{"compound": "SnSi2O6", "space_group": "C222", "system": "+1.2% biaxial strain in the (001) plane", "method": "CHGNet 0.3.0 (machine-learned potential)", "average volume per atom [A^3/atom]": 17.0}
{"compound": "Sb3Te3O", "space_group": "P63/m", "method": "MACE-MPA-0 (machine-learned potential)", "B0 [GPa]": 36}
{"compound": "C6H10Cl4N4Pt", "space_group": "P-1", "system": "at 6 GPa", "method": "r2SCAN+D3(BJ)-ATM", "computed Eg^dir [eV]": 2.761}
{"compound": "HfRuGe", "space_group": "P-6m2", "method": "LDA", "DOS near EF (about ±0.2 eV) [states/eV per atom]": 0.654, "average Fermi velocity [10⁵ m/s]": 4.663}